Task: estimate the r2SCAN+rVV10 result for one HF molecule in SiO2 in the amorphous state (at one cell's bottleneck, in a ring of 8 Si and 8 O atoms, centred 2.17 Å from the nearest atom of the undisturbed glass, closest contact H to O 1.58 Å, at the transition state) (remark: a learned potential made the glass).
Answer: harmonic vibrational frequency of the guest's highest mode with the glass atoms frozen 3590 1/cm, harmonic wavenumber ν̃ of the 2nd highest guest mode in a rigid glass matrix 740 1/cm, rigid-host harmonic frequency ω of guest mode 3 (in descending order of frequency) 590 1/cm, 4th highest harmonic frequency of the guest (host atoms fixed) 300 1/cm and 5th highest harmonic frequency of the guest (host atoms fixed) 120 1/cm